Crystal, Symmetry, Case, Functional, Remark, Transverse orbital magnetoresistance ratio averaged over three axes for field times mean free path of 100 T nm [%], Transverse orbital magnetoresistance ratio averaged over three axes for field times mean free path of 1000 T nm [%], "Orbital Δρ/ρ (B ∥ I, three-axis average, Bℓ = 100 T nm) [%]", "Orbital Δρ/ρ (B ∥ I, three-axis average, Bℓ = 1000 T nm) [%]"
thiospinel NiCo2S4, -, r2SCAN structure, PBEsol + Boltzmann transport with a constant mean free path, not checked against measurements, 2.2, 53, 0.70, 10
Hf2Rh, Fd-3m, r2SCAN structure, r2SCAN + Boltzmann transport with a constant mean free path, not checked against measurements, 2.8, 48, 0.62, 7.5
CaIn, I4/mmm, r2SCAN structure, r2SCAN + Boltzmann transport with a constant mean free path, not checked against measurements, 1.6, 33, 0.72, 11
Na5Sn2, R-3m, r2SCAN structure, HSE06 + Boltzmann transport with a constant mean free path, not checked against measurements, 0.48, 23, 0.28, 15
Mg2Ni3P, R-3m, r2SCAN structure, r2SCAN + Boltzmann transport with a constant mean free path, not checked against measurements, 1.3, 40, 0.91, 24
CsCl-type PdIn, -, r2SCAN structure, LAK + Boltzmann transport with a constant mean free path, not checked against measurements, 0.51, 15, 0.14, 6.2
Zr2Ag, I4/mmm, r2SCAN structure, r2SCAN + spin-orbit coupling + Boltzmann transport with a constant mean free path, not checked against measurements, 0.86, 37, 0.53, 18
Pd2Be, I4/mmm, r2SCAN structure, r2SCAN + spin-orbit coupling + Boltzmann transport with a constant mean free path, not checked against measurements, 0.31, 13, 0.091, 3.6